When TaGaSeCl4 in C2, No. 5 (under uniaxial strain of -1% in the [100] direction) is calculated with TM, the calculated band-gap energy is 1.75 eV.
When AlBP2 in P3m1, No. 156 (under uniaxial strain of -2% in the [11-20] direction) is calculated with DFT-LDA, the calculated minimum direct band gap is 1.178 eV.